## rhombohedral ordered In1.5Al0.5O3 [R3], neutral vacant indium site (VIn) (site 2 of 3), 40-atom cell, from the pure elements
PBEsol results
ΔEf: 8.26 eV